GeSiO4 in P-421m, (001) surface, 16.7 Å film; r2SCAN (remark: doubtful: it includes the strain energy of another functional's geometry); surface energy σ 2.82 J/m²
orthorhombic PdNiSi₂(100) surface in Pmn2₁, no. 31, 10.2 Å slab; PBE (remark: doubtful: it includes the strain energy of another functional's geometry); surface energy σ 1.68 J/m²
rutile VO₂(100) surface, 6.9 Å slab; PET-OMat-S (machine-learned potential); surface energy σ 1.04 J/m²
tetragonal MoNi(101) surface in P4/mmm, no. 123, 6.4 Å slab; SevenNet-0 (machine-learned potential); surface energy σ 2.31 J/m²
GeSi2C2Sn in Imm2, (100) surface, 7.8 Å film; PET-OMat-S (machine-learned potential); surface energy σ 1.50 J/m²
Pd in Fm-3m, (001) surface, 5.9 Å film; PBE (remark: doubtful: it includes the strain energy of another functional's geometry); surface energy σ 1.55 J/m² [experiment: Pd (fcc, Fm-3m): mean surface energy = 2.1 J/m²]
monoclinic ZrO₂(010) surface in P2₁/c, no. 14, 5.2 Å slab; SevenNet-l3i5 (machine-learned potential); surface energy σ 1.97 J/m² [experiment: ZrO2 (monoclinic, P21/c): mean surface energy = 1.9 J/m² (surface enthalpy, derived from experimental data)]
Cu3Au-type CdPt₃(111) surface, 9.2 Å slab; PBEsol; surface energy σ 1.46 J/m²
orthorhombic FeB(001) surface in Cmcm, no. 63, 10.3 Å slab; PET-OMat-S (machine-learned potential); surface energy σ 3.03 J/m²
tetragonal ZrGeTe(100) surface in P4/nmm, no. 129, 3.8 Å slab; r2SCAN; surface energy σ 0.78 J/m²
PdAuSn6Bi2 in P2, (001) surface, 11.7 Å film; LDA (remark: doubtful: it includes the strain energy of another functional's geometry); surface energy σ 0.55 J/m²
monoclinic TiNbGeSi₃(100) surface in C2, no. 5, 4.2 Å slab; r2SCAN; surface energy σ 1.54 J/m²